{"formula": "carbon", "sg": "Fd-3m", "case": "pure shear stress on the (001) plane in the [100] direction", "xc": "DFT (r2SCAN)", "distance between the C-C neighbours that the load stretches most (at 0% shear strain) [Å]": 1.541, "distance between the C-C neighbours that the load stretches most (at 1.4% shear strain) [Å]": 1.548, "distance between the C-C neighbours that the load stretches most (at 3.5% shear strain) [Å]": 1.558, "distance between the C-C neighbours that the load stretches most (at 7% shear strain) [Å]": 1.578, "distance between the C-C neighbours that the load stretches most (at 10.5% shear strain) [Å]": 1.599, "distance between the C-C neighbours that the load stretches most (at 14% shear strain) [Å]": 1.622}